DFT results

PBE run on MoPt2-type VPt2 (Immm), (010) surface, 9.4 Å film finished: electronic DOS in a window of about ±0.2 eV centered on the Fermi energy = 1.157 states/eV per atom
PBE run on ordered Sn0.5Ge0.25Si0.25 (C2/m, no. 12) (remark: doubtful) finished: electronic DOS in a window of about ±0.2 eV centered on the Fermi energy = 0.077 states/eV per atom
PBE run on V2CB, (110) film, about 8 Å thick ({100} on the underlying cubic axes) finished: electronic DOS in a window of about ±0.2 eV centered on the Fermi energy = 0.432 states/eV per atom
PBE run on niobium(001) slab (Im-3m, no. 229), 4.9 Å thick finished: electronic DOS in a window of about ±0.2 eV centered on the Fermi energy = 0.927 states/eV per atom
LDA run on C49 titanium disilicide(100) slab, 7.0 Å thick finished: electronic DOS in a window of about ±0.2 eV centered on the Fermi energy = 0.577 states/eV per atom
PBEsol run on PtScMgSi(10-10) slab (P63mc, no. 186), 7.5 Å thick finished: electronic DOS in a window of about ±0.2 eV centered on the Fermi energy = 0.450 states/eV per atom
r²SCAN run on TiGeSi (Fdd2), (100) surface, 3.7 Å film finished: electronic DOS in a window of about ±0.2 eV centered on the Fermi energy = 0.534 states/eV per atom
PBEsol run on B2 GaCo (Pm-3m), (110) surface, 16.3 Å film finished: electronic DOS in a window of about ±0.2 eV centered on the Fermi energy = 0.616 states/eV per atom
PW91 run on Al5Co, (001) slab, ~13 Å slab cut parallel to {111} of the cubic parent structure, with Fe occupying the outermost Al sites finished: electronic DOS in a window of about ±0.2 eV centered on the Fermi energy = 0.694 states/eV per atom, spin polarization near the Fermi level = -31.54 %, maximum atom-resolved spin moment = 2.321 μ_B
PBE run on Ni3Pt2 (C2/m, no. 12) finished: electronic DOS in a window of about ±0.2 eV centered on the Fermi energy = 1.506 states/eV per atom, spin polarization near the Fermi level = -68.32 %, maximum atom-resolved spin moment = 0.744 μ_B
PBE run on AgCo3 (Pm-3m), (111) surface, 4.3 Å film finished: electronic DOS in a window of about ±0.2 eV centered on the Fermi energy = 0.898 states/eV per atom, spin polarization near the Fermi level = -65.27 %, maximum atom-resolved spin moment = 1.873 μ_B
r²SCAN run on BiLi(110) slab (P4/mmm, no. 123), 18.8 Å thick finished: electronic DOS in a window of about ±0.2 eV centered on the Fermi energy = 0.385 states/eV per atom